| Compound | Space group | System | Theory | Remark | Result |
|---|---|---|---|---|---|
| amorphous Si3N4 surface with F and NH densities of 4.3 and 4.3 nm⁻², respectively | - | Zr atom (bonded to 4 Cl, and to N of the surface) of intact adsorbed ZrCl4, θ = 0.86 nm⁻² | HSE06 ΔSCF on r²SCAN+rVV10 geometries | not checked against measurements; one small patch, and a learned potential made the glass; the surface is metastable, as it has a lower form; less sure for a transition metal in a compound | core-level Zr 3d5/2 binding-energy shift (relative to Zr bonded to 4 Cl in gaseous ZrCl4) -1.90 eV |
| amorphous indium-gallium oxide (1:2 In:Ga) | - | Ga atom (neighbours O at 1.79, 1.87, 1.99 and 2.24 Å; H at 1.63 Å; nearest metal Ga at 2.80 Å; 1.63 Å from the defect) at an O vacancy holding one H (charge +1; as H on metal; the missing O was bonded to 3 Ga; nearest metals Ga at 1.7 Å, Ga at 1.9 Å, Ga at 2.2 Å, In at 3.2 Å and Ga at 3.7 Å) | LAK ΔSCF on r²SCAN geometries | not checked against measurements; a learned potential made the glass; includes a lasting rearrangement of the glass; without the cell's charged background, about 0.2 eV higher per unit of positive charge | core-level Ga 2p binding-energy shift (relative to its element's mean in the defect-free film) 0.16 eV |
| gaseous AuMe(C2H4) | - | name: (ethylene)(methyl)gold | binary-encounter-Bethe (BEB) theory on G0W0 levels//ωB97X-D3(BJ) | not checked against measurements | total electron-impact ionization cross section at 70 eV 16.2 Å²; total electron-impact ionization cross section at 100 eV 15.8 Å²; total electron-impact ionization cross section at 200 eV 12.6 Å²; total electron-impact ionization cross section at 500 eV 7.42 Å²; total electron-impact ionization cross section at 1000 eV 4.51 Å² |
| N2H4 on Mo(321) with 3.0 preadsorbed (CH3)3CN per nm² | - | simulation cell of 1.67 nm² in the surface plane | rev-vdW-DF2 | the layer has a lower arrangement that the search missed; the search may have missed a lower arrangement of the layer | net Bader charge on the adsorbate 0.03 e; work function change on adsorption -0.40 eV; highest harmonic wavenumber of the adsorbate 3378 cm-1 |
| amorphous In2O3 | - | In atom (bonded to 6 O; 2.73 Å from the defect) (the lower in coupling of 2 such) at interstitial H (charge -1; as a hydroxyl; nearest metals In at 2.6 Å, In at 2.7 Å, In at 2.7 Å, In at 2.7 Å and In at 2.9 Å) | HSE06 on r²SCAN geometries | such values missed their lab check, which had only other elements; a learned potential made the glass; it may ionize in a larger cell; metals trap two of the electrons, and in HSE06 such forms are almost never as stable as charge +1 | quadrupole coupling C_Q of ¹¹⁵In 140 MHz |
| perovskite-type BaTiO3 in which calcium replaces 2 of the barium atoms and hafnium replaces 2 of the titanium atoms in 8 formula units | - | unstressed Cm phase, single quasi-random configuration, pseudocubic frame with a ≤ b ≤ c | DFT (LDA) | not checked against measurements | lattice constant a 3.941 Å; lattice constant b 3.941 Å; lattice constant c 4.047 Å; volume per formula unit 62.86 Å³; mean bond angle at the anions that join octahedra 170.5 degrees; largest deviation of a cell angle from 90° 0.2 degrees |
| rutile germanium(IV) oxide | - | point defect As_Ge, charge 0, spin 1/2, about D2h symmetry, nucleus: Ge with 6 O at 1.86 to 1.91 Å, 3.45 Å from the atom with the most spin, mean of 4 alike | r²SCAN on HSE06 geometries | this charge is never the stable one; the isotropic part lacks core polarization | isotropic ⁷³Ge hyperfine coupling a -22.3 MHz; axial ⁷³Ge hyperfine coupling b (A∥ = a + 2b) -0.23 MHz |
| tantalum disilicide | P6222 | C40 structure, (0001)[-12-10] shear, all other stress components relaxed | DFT (r2SCAN) | - | distance between the Si-Si neighbours that the load stretches most (at 22.8% shear strain) 2.673 Å; distance between the Si-Si neighbours that the load stretches most (at 24.5% shear strain) 2.645 Å |
| [WO2(C7H4O3)(OH)(H2O)]⁻ dissolved in water | - | distorted octahedral, singlet, ligand bound by 1 carboxyl O and 1 phenolic O; ligand, in any protonation state: salicylate | ωB97M-V/SMD//B3LYP-D4 with no outer waters | - | Wiberg bond order from W to the ligand's carboxyl O 0.53; Wiberg bond order from W to the ligand's phenolic O 0.48; lowest Wiberg bond order from W to oxo 1.59; highest Wiberg bond order from W to oxo 1.64; Wiberg bond order from W to hydroxide 0.77; Wiberg bond order from W to water 0.16 |
| solid Cd(diglyme)(hfac)2 | - | molecular crystal, SG P-1, 4 f.u./primitive cell | r²SCAN-D4//rev-vdW-DF2 | the same calculation in rev-vdW-DF2 missed its lab check on differences between like compounds; melting and decomposition are ignored; this method overstates metal-organics' vapor pressures, on average over tenfold | log10 of the vapor pressure in Pa (25 °C) -2.2; log10 of the vapor pressure in Pa (75 °C) 0.9; log10 of the vapor pressure in Pa (125 °C) 3.3; log10 of the vapor pressure in Pa (175 °C) 5.1; sublimation temperature at a vapor pressure of 1 Torr 372 K |
| H interstitial near the amorphous HfO2/amorphous InGaZnO4 interface | - | 5.8 Å into the amorphous InGaZnO4 from interface 1, bonded to 1 O at charge +1, bonded to 1 Ga + 1 In + 1 Zn at charge -1, Fermi level at the VBM of amorphous InGaZnO4, against H2 molecules | HISS | one site in one model; its depth differs with its charge; not checked against measurements | formation energy (charge -1) 4.29 eV |
| H3PO4-assisted hydrolysis of the Si–O bond in Si(CH3)(OH)2-OSiH3 (a low-k organosilicate cluster model) in aqueous solution | - | 3 extra explicit H2O, [etchant] = 1 M, associative pathway | ωB97M-V/SMD//B3LYP-D4 | this method missed its lab check; a structure keeps a stray imaginary mode | electronic energy of the product complex relative to the separated reactants -30.8 kJ/mol |
| wurtzite GaN co-doped with Li (4.17% of cation sites) and Si (8.33% of cation sites) | - | zero pressure, single Ga42Si4Li2N48 SQS realization, lowest switching path found with all atoms free to move independently, 48 f.u. | HSE06 on r²SCAN+rVV10 geometries | - | computed band gap (at the transition state) 2.88 eV |
| amorphous indium-gallium oxide (1:5 In:Ga) | - | O atom (bonded to 1 In and 3 Ga at 1.82 to 2.28 Å), melt-quench model no. 7, without defects | HSE06 on r²SCAN geometries | such values missed their lab check; a learned potential made the glass; the sign means little, as η is near 1 | quadrupole coupling C_Q of ¹⁷O 4.41 MHz |
| gallium mononitride | - | nearest-neighbor Fe_Ga–P_N pair, charge -1, spin 2, about Cs symmetry, nucleus: Ga with 3 N at 1.95 Å and 1 P at 2.20 Å, 3.75 Å from the atom with the most spin | hybrid DFT (HSE06) | the isotropic part lacks core polarization | principal ⁶⁹Ga hyperfine value (smallest in size) -7.13 MHz; principal ⁶⁹Ga hyperfine value (middle in size) -7.71 MHz; principal ⁶⁹Ga hyperfine value (largest in size) -7.93 MHz |
| interstitial Co inside the layer in free-standing monolayer 1T-HfS2 | - | - | hybrid DFT (HSE06) | such sites, shapes and spins missed their lab check | net spin moment (charge 0) 1 μB; distance from the Co atom to its nearest neighbour, S (charge 0) 2.20 Å; Bader charge of the Co atom (charge 0) 0.28 e |
| Pt at an Ir site in a-Ir45Ta55 | - | site average | RPBE on r²SCAN geometries | not checked against measurements; a learned potential made the glass; only 2 sites gave a value; sites were chosen for an easy hop of the host's atom | binding energy to a neighbouring Ir vacancy (positive if they attract) 0.06 eV; barrier to hop into a neighbouring Ir vacancy 0.87 eV |
| scission by HF(aq) with CH3COOH(aq) of the Si–N bond in the Si(NH2)2(OH)-NHSiH3 cluster model of SiN_x | - | reactants plus 3 explicit H2O, preformed etchant complex conc. 1 M, associative mechanism | PBE0-D3(BJ)/SMD//B3LYP-D4 | this method missed its lab check; the change with temperature is unreliable; probably overstates the barrier, as another protonated group would leave first; ωB97M-V's Si-N barriers are far below those from measured etch rates | log10 of the Eyring rate per bond in s⁻¹ (80 °C, 1 mol/L of preassociated etchant) 9.0 |
| pristine GaAs (110) facet | - | surface Ga atom (bonded to 3 As, and to C of the adsorbate; 0.1 Å below the adsorbate-free surface's top heavy atom) beside the adsorbed product of the step AlMe3 → AlMe2* + Me*, θ = 0.74 nm⁻² | HSE06 ΔSCF on r²SCAN+rVV10 geometries | its lab check passed, but had no case like this; the product may have lower forms | core-level Ga 2p3/2 binding-energy shift (relative to the substrate's own line) -0.34 eV |
| luzonite Ga3AlAs4 | P-43m | Co on Al's site, an ordered alloy | hybrid DFT (HSE06) | this charge state isn't settled | distance from the Co atom to its nearest neighbour, As (charge -1) 2.42 Å; displacement of the Co atom from the lattice site (charge -1) 0.00 Å |
| In-Ga-Zn oxide (amorphous, 1:4:1 metal atomic ratio) | - | Ga atom (bonded to 4 O; 3.43 Å from the defect) at interstitial H (charge -1; as H on metal; nearest metals Ga at 1.6 Å, Ga at 2.1 Å, In at 3.1 Å, Ga at 3.3 Å and Ga at 3.4 Å) | DFT (r2SCAN) | not checked against measurements; a learned potential made the glass; usually not the lowest form at this charge; includes a lasting rearrangement of the glass; without the cell's charged background, about 0.2 eV higher per unit of positive charge; with the core hole its sign may differ | initial-state Ga 1s binding-energy shift (relative to its element's mean in the defect-free film) 0.14 eV; initial-state Ga 1s binding-energy shift (relative to the same atom without the defect) 0.07 eV |
| cyclo[CCCH2CH2CH(O)CCH2CH]* + O* → cyclo[CCCH2CH2CH(O)CCHCH]* + OH* on Ir(100) | - | - | rev-vdW-DF2 | this method missed its lab check | activation barrier from the separately adsorbed reactants 1.06 eV |
| AlH(CH3)2 adsorbed on Al/Sc-terminated Al3Sc(111) precovered with 4.3 N(CH3)2 per nm² | - | 1.16 nm² cell | rev-vdW-DF2 | - | shortest bond from adsorbate H to surface Sc 2.03 Å; Al-C bond length within the adsorbate 1.99 Å; Al-H bond length within the adsorbate 1.68 Å |
| amorphous indium-zinc oxide (1:3 In:Zn) | - | O atom (neighbours Zn at 1.90 Å (which has 4 O), Zn at 2.01 Å (4 O), Zn at 2.02 Å (4 O), In at 2.08 Å (5 O); 2.39 Å from the defect) at an O vacancy (charge +2; the missing O was bonded to 2 In and 2 Zn; nearest metals Zn at 2.1 Å, Zn at 2.5 Å, In at 2.5 Å, Zn at 2.9 Å and In at 2.9 Å), broadened by 1 eV, energy scale aligned to the experimental peak of ZnO | r²SCAN with a full core hole | not checked against measurements; a learned potential made the glass; includes a lasting rearrangement of the glass | peak cross-section of the O K-edge absorption (1st of 4 peaks) 0.83 Mb; peak cross-section of the O K-edge absorption (2nd of 4 peaks) 0.73 Mb; peak cross-section of the O K-edge absorption (3rd of 4 peaks) 0.95 Mb; peak cross-section of the O K-edge absorption (4th of 4 peaks) 0.48 Mb |
| Te on Si's site near the interface of pseudomorphic Si0.75Ge0.25 on Si(001) | - | 2.1 Å into the Si0.75Ge0.25 from interface 1, site bonded to 4 Si | hybrid DFT (HSE06) | one site in one model; includes a wider rearrangement of the stack; this method missed its lab check | effective correlation energy U (charge +1) 0.23 eV |
| amorphous In-Ga-Zn oxide (In:Ga:Zn = 2:1:1) | - | O atom (bonded to 2 In and 1 Zn; 3.08 Å from the defect) at an O vacancy (charge +2; the missing O was bonded to 2 Ga and 1 Zn; nearest metals Ga at 1.8 Å, Zn at 1.9 Å, Ga at 2.7 Å, Ga at 2.7 Å and Ga at 3.4 Å) | DFT (r2SCAN) | such values missed their lab check; a learned potential made the glass | quadrupole coupling C_Q of ¹⁷O 4.64 MHz; field-gradient asymmetry η 0.51 |
| α-quartz silicon(IV) oxide | - | nearest-neighbor S_O–Zr_Si pair, charge +1, spin 1/2, about C1 symmetry, nucleus: Si with 3 O at 1.60 Å and 1 S at 2.13 Å, 2.13 Å from the atom with the most spin | DD-PBE0 on HSE06 geometries | - | net spin on the atom (in its Voronoi cell) 0.009 electrons |
| rearranged form of fluorinated α-Al2O3(1-102), with terminal F and bridging F, after adsorbing 4.9 HF per nm² | - | lateral cell area of 1.22 nm² | r²SCAN+rVV10 | a rebuilt layer, which a real surface needn't reach; from a provisional projection | mean F-Al ICOHP (added F bonded to 2 Al) -4.94 eV; mean F-Al bond order ICOBI (added F bonded to 2 Al) 0.36 |
| non-crystalline AlF3 | - | ligand transfer F* + BCl3 → Cl* + BFCl2, which hands Cl to a top Al atom (originally bonded to 5 F), lateral cell area of 1.39 nm² | r²SCAN+rVV10 | not checked against measurements; one site of one small amorphous model | adsorption energy before reaction (negative if bound) -0.72 eV; reaction energy (from the separated reactants to the separated products) -0.28 eV; reaction energy (from the separated reactants to the adsorbed products, before desorption) -0.98 eV; desorption energy of the gaseous product 0.70 eV |
| In-Ga-Zn oxide (amorphous, 1:1:4 metal atomic ratio) | - | In atom (neighbours O at 2.10, 2.11, 2.12, 2.15 and 2.23 Å; nearest metal Zn at 2.98 Å; 4.83 Å from the defect) at an O vacancy holding one H (charge 0; as H on metal; the missing O was bonded to 1 Ga and 2 Zn; nearest metals Zn at 1.7 Å, Ga at 1.8 Å, Zn at 2.1 Å, Zn at 3.1 Å and Zn at 3.2 Å) | HSE06 on r²SCAN geometries | a learned potential made the glass; it may ionize in a larger cell; this form is never the stable one in HSE06 | net s spin on the atom (in its PAW sphere) 0.005 electrons; net p spin on the atom (in its PAW sphere) 0.002 electrons; net d spin on the atom (in its PAW sphere) 0.001 electrons |
| clean (100) facet of the cubic polymorph of TaN (distorted structure) | - | N atom (bonded to 2 C and Hf, and to Ta of the surface; N-C 1.47 to 1.49 Å, N-Hf 2.28 Å, N-surface Ta 2.32 Å; one of 2 alike) of intact adsorbed Hf(NEtMe)4, θ = 0.65 nm⁻² | RPBE ΔSCF on r²SCAN+rVV10 geometries | its lab check passed, but had no case like this; the thin slab distorts; the surface is metastable, as it has a lower form; the slab is probably too thin, so it may be 0.4 eV off; the hole is probably overscreened in this small cell | core-level N 1s binding energy (from the Fermi level, calibrated to one measured line) 399.16 eV; core-level N 1s binding-energy shift (relative to the substrate's own line) 0.71 eV |
| 4H-carborundum | - | nearest-neighbor O_C–H_i pair, C site with quasi-cubic stacking, spin magnetic moments of 0 μB in the +1 charge state and 1 μB in the 0 charge state, with the +1 state in a metastable atomic configuration | DFT (r2SCAN) | from an extrapolated curve; such values missed their lab check | relaxation energy (charge 0, from the geometry of charge +1) 0.30 eV; Huang Rhys factor (charge 0, from the geometry of charge +1) 5.7 |